{"formula": "O/Re(1 ML)/Ag(111) (ε = -3%)", "xc": "PET-MAD (a learned potential)", "Ead of O at 1/4 ML coverage [eV]": -5.47, "E_ads(O) from 1/4 to 1/2 ML [eV]": -4.31, "differential Ead of O (θ from 1/2 to 1 ML) [eV]": -4.21, "perpendicular O–substrate stretch at θ = 1/4 ML [1/cm]": 407}
{"formula": "O on the Ru(0001)-supported Al monolayer with an interlayer of Pt (slab strained by -0.5%)", "xc": "PET-MAD (a learned potential)", "Ead of O at 1/4 ML coverage [eV]": -5.29, "E_ads(O) from 1/4 to 1/2 ML [eV]": -5.83, "differential Ead of O (θ from 1/2 to 1 ML) [eV]": -6.20, "perpendicular O–substrate stretch at θ = 1/4 ML [1/cm]": 478}
{"formula": "atomic oxygen on the Hf(0001) surface", "xc": "r2SCAN (our DFT code, free layers: 2, layers: 6, spin orbit: False, vacuum ang: 18)", "Ead of O at 1/4 ML coverage [eV]": -6.47, "E_ads(O) from 1/4 to 1/2 ML [eV]": -6.25, "differential Ead of O (θ from 1/2 to 1 ML) [eV]": -5.53, "perpendicular O–substrate stretch at θ = 1/4 ML [1/cm]": 450}
{"formula": "O-covered Ru(0001) under a strain of +4%", "xc": "PET-MAD (a learned potential)", "Ead of O at 1/4 ML coverage [eV]": -3.96, "E_ads(O) from 1/4 to 1/2 ML [eV]": -3.52, "differential Ead of O (θ from 1/2 to 1 ML) [eV]": -2.73, "perpendicular O–substrate stretch at θ = 1/4 ML [1/cm]": 484}
{"formula": "oxygen on Pd(111) at -2.7% strain", "xc": "the mean of r2SCAN and BEEF-vdW", "Ead of O at 1/4 ML coverage [eV]": -1.20, "ΔWF at 1/4 ML coverage [eV]": 0.55, "surface–subsurface layer swap energy with adsorbed O [eV per atom]": 0.00}
{"formula": "O* on +5.5%-strained Pb/Pb/Th(111)", "xc": "PET-MAD (a learned potential)", "Ead of O at 1/4 ML coverage [eV]": -2.96, "E_ads(O) from 1/4 to 1/2 ML [eV]": -2.82, "differential Ead of O (θ from 1/2 to 1 ML) [eV]": -2.41, "perpendicular O–substrate stretch at θ = 1/4 ML [1/cm]": 240}
{"formula": "oxygen chemisorbed on a one-atom-thick magnesium overlayer on the (111) face of platinum", "xc": "PET-MAD (a learned potential)", "Ead of O at 1/4 ML coverage [eV]": -5.09, "E_ads(O) from 1/4 to 1/2 ML [eV]": -4.67, "differential Ead of O (θ from 1/2 to 1 ML) [eV]": -2.02, "perpendicular O–substrate stretch at θ = 1/4 ML [1/cm]": 456}
{"formula": "O-covered V(110) under a strain of -4.9%", "xc": "the mean of r2SCAN and BEEF-vdW", "Ead of O at 1/4 ML coverage [eV]": -4.92, "E_ads(O) from 1/4 to 1/2 ML [eV]": -4.01, "differential Ead of O (θ from 1/2 to 1 ML) [eV]": -2.87, "surface–subsurface layer swap energy with adsorbed O [eV per atom]": 0.00}
{"formula": "oxygen on Pt(111) at -0.5% strain", "xc": "the mean of r2SCAN and BEEF-vdW", "Ead of O at 1/4 ML coverage [eV]": -1.01, "E_ads(O) from 1/4 to 1/2 ML [eV]": -0.452, "differential Ead of O (θ from 1/2 to 1 ML) [eV]": 0.696, "ΔWF at 1/4 ML coverage [eV]": 0.11, "perpendicular O–substrate stretch at θ = 1/4 ML [1/cm]": 464, "surface–subsurface layer swap energy with adsorbed O [eV per atom]": 0.00}
{"formula": "O-covered Ag(111) under a strain of -2%", "xc": "r2SCAN (our DFT code)", "Ead of O at 1/4 ML coverage [eV]": -0.326, "ΔWF at 1/4 ML coverage [eV]": 1.22}
{"formula": "O on Nb/Ir/Nb(110) (ε = +3%)", "xc": "PET-MAD (a learned potential)", "Ead of O at 1/4 ML coverage [eV]": -6.68, "E_ads(O) from 1/4 to 1/2 ML [eV]": -6.14, "differential Ead of O (θ from 1/2 to 1 ML) [eV]": -4.94, "perpendicular O–substrate stretch at θ = 1/4 ML [1/cm]": 445}
{"formula": "O-covered Ni(111) under a strain of -3%", "xc": "BEEF-vdW (Quantum ESPRESSO)", "Ead of O at 1/4 ML coverage [eV]": -2.12, "ΔWF at 1/4 ML coverage [eV]": 0.91, "perpendicular O–substrate stretch at θ = 1/4 ML [1/cm]": 514}
{"formula": "O-covered Ir(111) under a strain of +0.8%", "xc": "HSE06 (our DFT code)", "Ead of O at 1/4 ML coverage [eV]": -1.24, "E_ads(O) from 1/4 to 1/2 ML [eV]": -1.27, "differential Ead of O (θ from 1/2 to 1 ML) [eV]": -0.512, "ΔWF at 1/4 ML coverage [eV]": 0.60}
{"formula": "oxygen on a monolayer of Ru on Ir(111) at -4.5% strain", "xc": "r2SCAN (VASP, free layers: 2, k points: 12, layers: 4, spin orbit: False)", "Ead of O at 1/4 ML coverage [eV]": -2.79, "E_ads(O) from 1/4 to 1/2 ML [eV]": -2.43, "ΔWF at 1/4 ML coverage [eV]": 0.40, "perpendicular O–substrate stretch at θ = 1/4 ML [1/cm]": 561}
{"formula": "O* on +1%-strained Ru/Ru/Os(0001)", "xc": "r2SCAN (our DFT code, four layers)", "Ead of O at 1/4 ML coverage [eV]": -3.13, "E_ads(O) from 1/4 to 1/2 ML [eV]": -2.46, "ΔWF at 1/4 ML coverage [eV]": 0.14, "perpendicular O–substrate stretch at θ = 1/4 ML [1/cm]": 468}
{"formula": "O-covered W(110) under a strain of +1%", "xc": "r2SCAN (VASP)", "Ead of O at 1/4 ML coverage [eV]": -4.37, "ΔWF at 1/4 ML coverage [eV]": -0.031}
{"formula": "oxygen chemisorbed on a one-atom-thick rhodium overlayer on the (0001) face of osmium", "xc": "PET-MAD (a learned potential)", "Ead of O at 1/4 ML coverage [eV]": -2.76, "E_ads(O) from 1/4 to 1/2 ML [eV]": -2.28, "differential Ead of O (θ from 1/2 to 1 ML) [eV]": -1.27, "perpendicular O–substrate stretch at θ = 1/4 ML [1/cm]": 462}
{"formula": "O on the Pd(111)-supported Re monolayer with an interlayer of Ir (slab strained by -3.5%)", "xc": "r2SCAN (our DFT code)", "Ead of O at 1/4 ML coverage [eV]": -3.33, "E_ads(O) from 1/4 to 1/2 ML [eV]": -3.34, "differential Ead of O (θ from 1/2 to 1 ML) [eV]": -3.08, "perpendicular O–substrate stretch at θ = 1/4 ML [1/cm]": 554}
{"formula": "oxygen on a monolayer of Os on Pt(111) at +8.3% strain", "xc": "RPA (VASP)", "Ead of O at 1/4 ML coverage [eV]": -4.02, "E_ads(O) from 1/4 to 1/2 ML [eV]": -3.14, "differential Ead of O (θ from 1/2 to 1 ML) [eV]": -1.76}
{"formula": "O-covered Be(0001) under a strain of -2%", "xc": "PET-MAD (a learned potential)", "Ead of O at 1/4 ML coverage [eV]": -4.38, "E_ads(O) from 1/4 to 1/2 ML [eV]": -4.14, "differential Ead of O (θ from 1/2 to 1 ML) [eV]": -1.98, "perpendicular O–substrate stretch at θ = 1/4 ML [1/cm]": 510}
{"formula": "O/Ir(1 ML)/Os(0001) (ε = -4.2%)", "xc": "the mean of r2SCAN and BEEF-vdW", "Ead of O at 1/4 ML coverage [eV]": -1.30, "E_ads(O) from 1/4 to 1/2 ML [eV]": -0.956, "ΔWF at 1/4 ML coverage [eV]": 0.44, "perpendicular O–substrate stretch at θ = 1/4 ML [1/cm]": 521, "surface–subsurface layer swap energy with adsorbed O [eV per atom]": -0.15}
{"formula": "oxygen on a monolayer of Re on Ag on Au(111)", "xc": "PET-MAD (a learned potential)", "Ead of O at 1/4 ML coverage [eV]": -6.27, "E_ads(O) from 1/4 to 1/2 ML [eV]": -4.66, "differential Ead of O (θ from 1/2 to 1 ML) [eV]": -3.74, "perpendicular O–substrate stretch at θ = 1/4 ML [1/cm]": 355}
{"formula": "O* on +4%-strained Pt/Pt/Ir(111)", "xc": "r2SCAN (VASP, free layers: 2, k points: 12, layers: 4, spin orbit: False)", "Ead of O at 1/4 ML coverage [eV]": -1.19, "E_ads(O) from 1/4 to 1/2 ML [eV]": -0.75, "ΔWF at 1/4 ML coverage [eV]": 0.13, "perpendicular O–substrate stretch at θ = 1/4 ML [1/cm]": 442}
{"formula": "oxygen on a monolayer of Li on Au(111) at +8% strain", "xc": "PET-MAD (a learned potential)", "Ead of O at 1/4 ML coverage [eV]": -4.39, "E_ads(O) from 1/4 to 1/2 ML [eV]": -3.53, "differential Ead of O (θ from 1/2 to 1 ML) [eV]": -2.23, "perpendicular O–substrate stretch at θ = 1/4 ML [1/cm]": 235}